{"formula": "underdense amorphous InGaZnO4 of density 5.24 g/cm³", "case": "O atom (bonded to 2 Ga and 1 Zn; 2.88 Å from the defect) at an O vacancy holding two H (charge +2; as one H on metal and a hydroxyl; the missing O was bonded to 2 In and 1 Ga; nearest metals Ga at 1.8 Å, In at 2.3 Å, In at 2.4 Å, Ga at 3.2 Å and In at 3.4 Å)", "xc": "LAK on r2SCAN geometries", "remark": "such values missed their lab check; a learned potential made the glass", "¹⁷O QCC (C_Q) [MHz]": 5.10}